Computed values

According to r²SCAN+rVV10 and r²SCAN, Cd3Te2Se in Cc, no. 9 has a polaronic hole mass of 0.59 m_0.
At the r²SCAN+rVV10 level, non-crystalline Ga9Se91 shows a mean coordination number of 2.268.